SrAgGe2 (Pnma) by r²SCAN => theoretical density 6.13 g/cc, formation energy with respect to competing phases 20 meV atom⁻¹, cohesive energy 3.54 eV per atom, N(EF) 0.26 per eV per atom
TaSb3O7 (C2221) by r²SCAN => volume 14.8 Å3/atom
La8OsV7O32 (P1) by HSE06 => theoretical density 5.36 g/cc, formation energy with respect to competing phases 50 meV atom⁻¹
AlVO3 (R-3) by HSE06 => electronic contribution to the dielectric constant 4.17, lowest optical phonon frequency at Γ 248 1/cm, highest zone-centre vibrational frequency including the LO shift 821 1/cm